With r²SCAN, we obtain for NbV₃Fe₄Sb₄ (P4̄3m) an energy of formation of -0.13 eV per atom.

With HSE06, we obtain for Sc₂Au₂C (R3̄m) (remark: doubtful: it includes the strain energy of another functional's geometry) an energy of formation of -0.57 eV per atom.

With BEEF-vdW, we obtain for MnFe₂Rh (I4/mmm) (remark: doubtful: it relaxed to a cell whose proportions differ from the given one's by over 8%) an energy of formation of 0.07 eV per atom.

With PBEsol, we obtain for Ge₉Si₅ (R3m) an energy of formation of 0.01 eV per atom.

Calculations on TaPt₂ (Cmcm) with PBEsol yield an energy of formation of -0.76 eV per atom.

Calculations on Cu₂InSnSb₂ (R3m) with PBEsol yield an energy of formation of 0.04 eV per atom.

With PBEsol, we obtain for Y₆Zn₄AlGa (C2/m) an energy of formation of -0.42 eV per atom.

Calculations on Cd₄S₂SeTe (I4̄2m) with HSE06 yield an energy of formation of -0.68 eV per atom.

Calculations on YScCu (P4/nmm) with r2SCAN+D3(BJ) yield an energy of formation of -0.16 eV per atom.

With PBEsol, we obtain for MgBe₃O₄ (Cm) an energy of formation of -2.68 eV per atom.

With PET-OMAD-S+D3(BJ) (machine-learned potential), we obtain for LaH₂I (R3̄m) an energy of formation of -0.98 eV per atom.

Calculations on Sr₂PdO₄ (Cmmm) with HSE06 yield an energy of formation of -1.79 eV per atom.

Calculations on Mg₅ZnS₂Se₂Te₂ (P1) with LDA yield an energy of formation of -1.07 eV per atom.

With LDA, we obtain for LiScAuIn (F-43m) an energy of formation of -0.73 eV per atom.

Calculations on In₃Ga₃AlAs₇ (R3m) with BEEF-vdW (remark: doubtful: it includes the strain energy of another functional's geometry) yield an energy of formation of -0.27 eV per atom.

Calculations on SrMg₇O₈ (P3m1) with HSE06 yield an energy of formation of -2.67 eV per atom.